First-principles data

r2SCAN predicts that Ga6AlBN4As4 (P1) has an enthalpy of formation of -0.3 eV atom⁻¹.

PBEsol gives ordered Ti<sub>2</sub>Pt<sub>2</sub>Al<sub>0.5</sub>In<sub>0.5</sub>Sb (I-4) a strong optical absorption onset E<sub>onset</sub> at 10 μm⁻¹ of 1.396 eV, a reflectance at 589 nm of 56.87 %, a refractive index n (λ = 589 nm) of 4.327, an absorption index k at 589 nm of 3.428, a refractive index n (λ = 193 nm) of 1.565 and an absorption index k at 193 nm of 2.219.

HSE06 predicts that the neutral V<sub>Bi</sub> defect in Sc<sub>5</sub>Si<sub>2</sub>Bi (Fmmm) (supercell size: 32 atoms, reference: pure elements) (remark: doubtful: it includes the strain energy of another functional's geometry) has a ΔE<sub>f</sub> of 3.9 eV.

LDA gives a (100)-oriented surface of Ca<sub>4</sub>ZnO<sub>5</sub> (I4) (11.0 Å thick) a CBM depth below vacuum of 2.0 eV.

r2SCAN predicts that B substituting for Ga (site 5 of 5) in Ga5AlAsSb5 (Pm) (1 in 20) has a substitution energy of 2.3 eV.

HSE12s predicts that a (110)-oriented surface of MgHf<sub>4</sub>N<sub>5</sub> (I4/m) (10.0 Å thick) (remark: doubtful: it includes the strain energy of another functional's geometry) has a γ<sub>surf</sub> of 2.6 J/m².

MACE-MPA-0 (machine-learned potential) gives the neutral V<sub>Cu</sub> defect in Ti<sub>4</sub>CuAl (P4/mmm) (supercell size: 24 atoms, reference: pure elements) a ΔE<sub>f</sub> of 1.4 eV.

r2SCAN predicts that Br substituting for Se (next to 3 Zr) in SrZrSe3 (Pnma) (1 in 24) has a lattice parameter a of 9.057 Å, a b-axis length of 3.984 Å, a c of 14.55 Å, an average distance from the impurity site to the 3 nearest atoms of 2.879 Å and a relative change in volume per atom of 0.032 %.

RS-DDH gives ZrAuIn (F-43m) a computed widest band gap in the vicinity of the Fermi level of 0.589 eV and a computed occupied-unoccupied gap of 0.589 eV.

AM05 gives Ti<sub>4</sub>FeRu<sub>3</sub>Al<sub>8</sub> (P-43m) an enthalpy of formation of -0.5 eV atom⁻¹.

HSE06 gives the Sb<sub>V</sub> defect (12-fold site) in V<sub>5</sub>Se<sub>4</sub> (I4/m) (1-in-15 replacement) an average DOS within approximately ±0.4 eV of the Fermi level of 0.225 states/eV per atom.

optB88-vdW predicts that YScAgZn (F-43m) has an average DOS within approximately ±0.4 eV of the Fermi level of 0.973 states/eV per atom.

PBEsol gives a (10-10)-oriented surface of Pd<sub>6</sub>AlSn<sub>2</sub> (P-62m) (12.1 Å thick) an electron work function of 4.7 eV.

r2SCAN predicts that the neutral Ni<sub>Ga</sub> defect (11-fold site) in MgNi<sub>6</sub>Ga<sub>8</sub> (R-3) (30 atoms per supercell) has an average DOS within approximately ±0.4 eV of the Fermi level of 0.425 states/eV per atom.

PBEsol gives the Sn<sub>P</sub> defect (site 1 of 5) in Ga<sub>5</sub>AlP<sub>5</sub>As (P3m1) (1-in-15 replacement) a substitution energy of 1.9 eV.

r2SCAN predicts that Cr substituting for Mn in Mn2SCl2 (C2/m) (1 in 12) has a net μ<sub>spin</sub> per cell of 1 Bohr magnetons and a highest spin magnetic moment among all atomic sites of 4.472 Bohr magnetons.

PBEsol gives RbKIn2Sb2H2 (Pm) a KInSbH–RbInSbH mixing energy (R3m endmembers as reference) of 0.271 meV/atom.

r2SCAN predicts that Cs substituting for Ba in BaPd5 (P6/mmm) (1 in 6) has a lattice parameter a of 5.562 Å, a c of 4.357 Å, an average distance from the impurity site to the 18 nearest atoms of 3.454 Å and a relative change in volume per atom of 0.467 %.

r2SCAN gives the Bi<sub>Ge</sub> defect (next to 6 Hf and 3 Pd) in HfPdGe (P31m) (1-in-9 replacement) a substitution energy of 2.1 eV.

PBEsol gives the Se<sub>Te</sub> defect (site 1 of 3) in Ag<sub>2</sub>SiTe<sub>3</sub> (Cc) (1-in-18 replacement) a lattice parameter a of 7.412 Å, a b-axis length of 13.26 Å, a c of 7.414 Å, an average distance from the impurity site to the 4 nearest atoms of 2.536 Å and a relative change in volume per atom of -1.053 %.

LDA predicts that UFe2P2 (I4/mmm) has an average DOS within approximately ±0.4 eV of the Fermi level of 1.564 states/eV per atom and a highest spin magnetic moment among all atomic sites of 0.000 Bohr magnetons.

rMGGAC gives the Sn<sub>Sb</sub> defect (next to 3 Al and 1 In) in ordered In<sub>0.2</sub>Ga<sub>0.2</sub>Al<sub>0.6</sub>Sb (Cm) (x_Sn = 20%) a computed widest band gap in the vicinity of the Fermi level of 0.749 eV and a computed occupied-unoccupied gap of 0.000 eV.

AM05 predicts that the Fe<sub>Co</sub> defect (site 1 of 2) in LiCoSO<sub>4</sub>F (P-1) (1-in-4 replacement) (remark: doubtful: it includes the strain energy of another functional's geometry) has a substitution energy of -0.8 eV.

PBEsol predicts that the neutral Sr<sub>i</sub> defect in SrPdZnGe<sub>2</sub> (I-4m2) (supercell size: 25 atoms, reference: pure elements) has a ΔE<sub>f</sub> of 3.5 eV.

MS0 gives the Ca<sub>In</sub> defect (site 1 of 2) in bixbyite diindium trioxide (Ia-3) (1-in-16 replacement) (remark: doubtful: it includes the strain energy of another functional's geometry) a substitution energy of -0.9 eV.

r2SCAN+D3(BJ) predicts that an ultrathin sheet of BiInSb<sub>2</sub>Se<sub>6</sub> (Cm) (2-layer stack) has a cleavage energy of 0.3 J/m².

HSE06 gives the Hg<sub>Zn</sub> defect (site 4 of 4) in Cd<sub>2</sub>Zn<sub>4</sub>SSe<sub>5</sub> (Cm) (1-in-12 replacement) a computed widest band gap in the vicinity of the Fermi level of 1.873 eV and a computed occupied-unoccupied gap of 1.873 eV.

TM predicts that Zr5Co2Ga (I4/mcm) has an average DOS within approximately ±0.4 eV of the Fermi level of 1.126 states/eV per atom.

r2SCAN+D3(BJ)-ATM predicts that a (100)-oriented surface of YTaN<sub>2</sub>O (Pnma) (5.7 Å thick) has a CBM depth below vacuum of 2.4 eV.

PBEsol predicts that Ni<sub>7</sub>GaAs<sub>2</sub> (I4/mmm) has an average DOS within approximately ±0.4 eV of the Fermi level of 0.575 states/eV per atom.

WC predicts that the Sr<sub>Ba</sub> defect (6-fold site) in Ba<sub>3</sub>MoO<sub>6</sub> (C2/m) (1-in-12 replacement) has a computed widest band gap in the vicinity of the Fermi level of 1.938 eV and a computed occupied-unoccupied gap of 1.938 eV.

HSE06 gives Al substituting for Sn in Cu10Sn3 (P63/m) (1 in 6) (remark: doubtful) an average DOS within approximately ±0.4 eV of the Fermi level of 0.177 states/eV per atom.